Simulation summary

r2SCAN+U run on Li4WO5 (space group P-1, no. 2) finished: net magnetic moment μ = 0.00 μB/atom
r²SCAN run on Ni2Sn4Te (space group P-3m1, no. 164) finished: net magnetic moment μ = 0.00 μB/atom
HSE06 run on Be3Al4N6 (space group P63/mmc, no. 194) finished: net magnetic moment μ = 0.00 μB/atom
r²SCAN run on LaCo8NiSi4 (space group I4/mcm, no. 140) finished: net magnetic moment μ = 0.63 μB/atom
r2SCAN+rVV10 run on LuTaOs2 (space group Fm-3m, no. 225) finished: net magnetic moment μ = 0.00 μB/atom
r²SCAN run on Hf7Ti2Bi6 (space group P-3c1) finished: net magnetic moment μ = 0.00 μB/atom
r²SCAN run on Na2CaSi3B3 (space group P63/mcm, no. 193) finished: net magnetic moment μ = 0.00 μB/atom
r²SCAN run on LiBa2WO6 (space group Fm-3m, no. 225) finished: net magnetic moment μ = 0.10 μB/atom
r²SCAN run on ThGeTe (space group Imm2, no. 44) finished: net magnetic moment μ = 0.00 μB/atom
r²SCAN run on Ba3CaAl8O16 (space group P-31m) finished: net magnetic moment μ = 0.00 μB/atom
r²SCAN run on Sr4RhSn2O10 (space group P21/c, no. 14) (remark: the magnetic order is undecided) finished: net magnetic moment μ = 0.06 μB/atom
r²SCAN run on Ti4CN3 (space group Pm-3m, no. 221) finished: net magnetic moment μ = 0.00 μB/atom
r²SCAN run on W15Ge (space group Pm-3m, no. 221) finished: net magnetic moment μ = 0.00 μB/atom
r²SCAN run on NaBiS2 (space group C2/c) finished: net magnetic moment μ = 0.00 μB/atom
r²SCAN run on Mg2InSbO6 (space group R3, no. 146) finished: net magnetic moment μ = 0.00 μB/atom
r2SCANh run on Rb2LiCuGa2Al2S8 (space group C2/c, no. 15) finished: net magnetic moment μ = 0.00 μB/atom